Simulation summary

- perovskite BaTiO3 with 4 Bi for Ba and 4 Sc for Ti in 8 formula units, one quasi-random cell, stress-free: DFT (LDA) (remark: not checked against measurements) total energy minus the combined energy of 0.5 BaTiO3 and 0.5 BiScO3, each in the perovskite structure 121.2 meV per formula unit